Simulation summary

| compound | space group | functional | bulk modulus [GPa] |
|---|---|---|---|
| KLaCl4 | P4/mmm | DFT-HSE06 | 29 |
| RbKZnTe | F-43m, No. 216 | DFT-PBEsol | 15 |
| CdAlPS | R3m, No. 160 | DFT-r2SCAN | 75 |
| Cd4ZnHgSe6 | P1 | SevenNet-0+D3(BJ) (machine-learned potential) | 51 |